With RPBE//r²SCAN+rVV10, we obtain for the reaction O-SiH2I* + O → O-SiHI* + OH (hydrogen abstraction by a radical; following O-H* + SiH2I2 → O-SiH2I* + HI; the grafted Si is bonded to one O of the surface) on OH-terminated α-cristobalite SiO$_{2}$(101) with 4.9 OH nm⁻² as single silanols (1.63 nm² cell) (remark: not checked against measurements) an energy of reaction ΔE$_{r}$ (reactants and products both separated) of -0.87 eV.

With PBEsol on HSE06 geometries, we obtain for a defect pair of an yttrium substitutional on hafnium and an aluminum substitutional on hafnium in monoclinic HfO$_{2}$ [P2$_{1}$/c] (charge -1, spin 1/2, about C1 symmetry, nucleus: Hf with 7 O at 2.07 to 2.21 Å, 3.17 Å from the atom with the most spin) (remark: this charge is never the stable one) a spin-up minus spin-down electron count in the atom's Voronoi cell of -0.004 electrons.